First-principles data

With GGA-PBEsol, we obtain for CaBAsO₅ (P3₁21) a V/N of 12 Å3/atom.